## Nb2CN (P-3m1), +1.5% biaxial strain in the (10-10) plane, other dimensions held
PET-OMat-S (machine-learned potential) results
energy relative to the unstrained cell: 10.61 meV/atom
mean in-plane stress, positive in tension: 9.863 GPa